a 4-atom Mn cluster on α-cristobalite SiO2(101) with 2.4 OSiMe3 and 2.4 OH per nm², lowest flat-lying form by r2SCAN+rVV10 (remark: the flat form may be barely stable, or a saddle; the flat form isn't level) => minimum Mn–Mn distance within the cluster 2.73 Å, d_min(H_surf) 2.71 Å, Σq_Bader over the cluster atoms 0.14 e, μ_spin(cluster), Hirshfeld 9.8 Bohr magnetons, energy to detach the cluster from the support with its shape held frozen (positive if bound) 0.46 eV
a 5-atom Mn cluster on bare GaAs(110), lowest flat-lying form by r2SCAN+rVV10 (remark: the flat form isn't level) => minimum Mn–Mn distance within the cluster 2.65 Å, d_min(As_surf) 2.48 Å, Σq_Bader over the cluster atoms 2.89 e, μ_spin(cluster), Hirshfeld 4.5 Bohr magnetons, energy to detach the cluster from the support with its shape held frozen (positive if bound) 9.78 eV